* YNb2Fe2 (I4/mmm): r²SCAN plasma frequency 3.31 eV, rms Fermi velocity 3.77 ×10⁵ m/s, resistivity times mean free path 17.8 ×10⁻¹⁶ Ω m², lowest plasma frequency 2.66 eV, highest plasma frequency 3.59 eV, resistivity times mean free path along best axis 16.0 ×10⁻¹⁶ Ω m²
* Ga2LaRh2 (#129): r²SCAN plasma frequency 3.76 eV, rms Fermi velocity 4.71 ×10⁵ m/s, resistivity times mean free path 17.1 ×10⁻¹⁶ Ω m², lowest plasma frequency 2.74 eV, highest plasma frequency 4.18 eV, resistivity times mean free path along best axis 13.9 ×10⁻¹⁶ Ω m²
* Cu4FeNi3 (#12): r²SCAN plasma frequency 4.54 eV, rms Fermi velocity 4.03 ×10⁵ m/s, resistivity times mean free path 10.3 ×10⁻¹⁶ Ω m², lowest plasma frequency 3.72 eV, highest plasma frequency 5.21 eV, resistivity times mean free path along best axis 7.28 ×10⁻¹⁶ Ω m²
* LiPt2Yb2 (#71): r²SCAN plasma frequency 2.59 eV, rms Fermi velocity 1.57 ×10⁵ m/s, resistivity times mean free path 15.9 ×10⁻¹⁶ Ω m², lowest plasma frequency 2.20 eV, highest plasma frequency 3.09 eV, resistivity times mean free path along best axis 12.0 ×10⁻¹⁶ Ω m²
* Co3GaTa2 (#194): r²SCAN plasma frequency 2.86 eV, rms Fermi velocity 2.51 ×10⁵ m/s, resistivity times mean free path 16.7 ×10⁻¹⁶ Ω m², lowest plasma frequency 2.34 eV, highest plasma frequency 3.68 eV, resistivity times mean free path along best axis 10.9 ×10⁻¹⁶ Ω m²
* Ag4Au5 (#139): r²SCAN plasma frequency 8.25 eV, rms Fermi velocity 13.1 ×10⁵ m/s, resistivity times mean free path 9.67 ×10⁻¹⁶ Ω m², lowest plasma frequency 7.96 eV, highest plasma frequency 8.80 eV, resistivity times mean free path along best axis 8.30 ×10⁻¹⁶ Ω m²
* Hf4VZn3 (#123): r²SCAN plasma frequency 1.89 eV, rms Fermi velocity 3.00 ×10⁵ m/s, resistivity times mean free path 46.0 ×10⁻¹⁶ Ω m², lowest plasma frequency 1.35 eV, highest plasma frequency 2.10 eV, resistivity times mean free path along best axis 38.7 ×10⁻¹⁶ Ω m²
* CaMg14Sn (Amm2): r²SCAN plasma frequency 4.58 eV, rms Fermi velocity 6.69 ×10⁵ m/s, resistivity times mean free path 16.7 ×10⁻¹⁶ Ω m², lowest plasma frequency 4.21 eV, highest plasma frequency 4.87 eV, resistivity times mean free path along best axis 15.1 ×10⁻¹⁶ Ω m²
* AlGeRu2 (#123): r²SCAN plasma frequency 6.39 eV, rms Fermi velocity 7.06 ×10⁵ m/s, resistivity times mean free path 10.3 ×10⁻¹⁶ Ω m², lowest plasma frequency 6.36 eV, highest plasma frequency 6.40 eV, resistivity times mean free path along best axis 9.83 ×10⁻¹⁶ Ω m²
* Au4Ba3Mg2Sr2 (#164): r²SCAN+rVV10 plasma frequency 2.61 eV, rms Fermi velocity 4.02 ×10⁵ m/s, resistivity times mean free path 33.0 ×10⁻¹⁶ Ω m², lowest plasma frequency 1.98 eV, highest plasma frequency 2.87 eV, resistivity times mean free path along best axis 28.8 ×10⁻¹⁶ Ω m²
* AgCu10La (#47): r²SCAN plasma frequency 4.12 eV, rms Fermi velocity 5.68 ×10⁵ m/s, resistivity times mean free path 17.2 ×10⁻¹⁶ Ω m², lowest plasma frequency 3.45 eV, highest plasma frequency 5.07 eV, resistivity times mean free path along best axis 12.2 ×10⁻¹⁶ Ω m²
* AuMgPd2 (#123): r²SCAN plasma frequency 6.10 eV, rms Fermi velocity 7.35 ×10⁵ m/s, resistivity times mean free path 11.1 ×10⁻¹⁶ Ω m², lowest plasma frequency 5.83 eV, highest plasma frequency 6.60 eV, resistivity times mean free path along best axis 10.0 ×10⁻¹⁶ Ω m²
* As4CaY2Zr (#10): r²SCAN plasma frequency 1.99 eV, rms Fermi velocity 5.40 ×10⁵ m/s, resistivity times mean free path 70.2 ×10⁻¹⁶ Ω m², lowest plasma frequency 1.92 eV, highest plasma frequency 2.04 eV, resistivity times mean free path along best axis 67.3 ×10⁻¹⁶ Ω m²
* Pt3Zr7 (#186): r²SCAN plasma frequency 1.45 eV, rms Fermi velocity 1.19 ×10⁵ m/s, resistivity times mean free path 31.4 ×10⁻¹⁶ Ω m², lowest plasma frequency 1.37 eV, highest plasma frequency 1.59 eV, resistivity times mean free path along best axis 28.1 ×10⁻¹⁶ Ω m²
* AlGaSc4Zn2 (#166): r²SCAN plasma frequency 2.76 eV, rms Fermi velocity 2.96 ×10⁵ m/s, resistivity times mean free path 22.0 ×10⁻¹⁶ Ω m², lowest plasma frequency 2.66 eV, highest plasma frequency 2.81 eV, resistivity times mean free path along best axis 20.9 ×10⁻¹⁶ Ω m²
* Ca3AgSn (Cmcm): r²SCAN plasma frequency 2.82 eV, rms Fermi velocity 4.94 ×10⁵ m/s, resistivity times mean free path 33.2 ×10⁻¹⁶ Ω m², lowest plasma frequency 2.21 eV, highest plasma frequency 3.63 eV, resistivity times mean free path along best axis 21.5 ×10⁻¹⁶ Ω m²